Simulation summary

| crystal | case | method | remark | number of substrate bonds left broken |
|---|---|---|---|---|
| p(2×2)-reconstructed clean Si(100) with buckled dimers | one impact of a neutral 25 eV H atom, normal incidence, aimed 0.1 Å from the topmost Si atom, impact parameters 0.10 Å to top-layer Si and 1.82 Å to Si lying 1.4 Å below the top, slab temperature 0 K | RPBE molecular dynamics | not checked against measurements; the pseudopotentials make the closest collision's repulsion too low; one trajectory, not a mean | 0.00 |
| initially bare TiN(100), after 11.2 exchanges per nm² of N for 2 O | one impact of a neutral 25 eV Ar atom, incident along the normal, aimed at a point 0.1 Å from the highest Ti atom, on a line that passes 0.10 Å from Ti at the top and 1.69 Å from O 0.4 Å above the top, slab at 0 K | r2SCAN molecular dynamics | not checked against measurements; one trajectory, not a mean | 0.00 |